Simulation summary

When the (010) surface of Ag2AsS3 (Imm2) (5.7 Å film) is calculated with DFT-r2SCAN, the work function Φ is 5.48 eV.
When a Ca<sub>2</sub>Rh<sub>6</sub>B(111) slab (Fm-3m) (9.3 Å thick film) is calculated with DFT-HSE06, the work function Φ is 3.84 eV.
We ran DFT-r2SCAN on a HfNiSi(10-11) slab (R-3m) (3.5 Å thick film) and found that its work function Φ is 3.68 eV.
When an AgCuIn<sub>2</sub>Bi<sub>2</sub>(110) slab (F222) (9.7 Å thick film) is calculated with HSEsol, the work function Φ is 4.23 eV.